Simulation summary

## GeSSe, As-for-Se substitution (AsSe) in a sheet, 5.56% As doping
r2SCAN results
z$_{max}$ − z$_{min}$ of the atomic positions: 3.409 Å
average distance from the dopant site to its 2 nearest neighbors: 2.479 Å
relative change in area per atom: 0.221 %